Calculated properties

[PBE+D3] AuCd3P6 [P-1, No. 2] (remark: doubtful: it includes the strain energy of another functional's geometry): formation energy = 0.0 eV/atom